First-principles data

compound & space group & theory & V/N [Å3/atom] \\
\hline
tetragonal NiRh$_4$ & I4/m & DFT-PBEsol & 12.9 \\
In3Al2GaSb6 & C2/m & DFT-HSE06 & 25.7 \\